Computed values

| Crystal | Symmetry | Case | Method | dNN(Se–C) at q = +2 [Å] | Se displacement from the ideal lattice site, charge state +2 [Å] | dNN(Se–C) at q = +1 [Å] | Se displacement from the ideal lattice site, charge state +1 [Å] | dNN(Se–C) at q = 0 [Å] | Se displacement from the ideal lattice site, charge state 0 [Å] |
|---|---|---|---|---|---|---|---|---|---|
| C | Fd-3m | Se on C's site | DFT (r2SCAN) | 1.76 | 0.01 | 1.77 | 0.12 | 1.79 | 0.20 |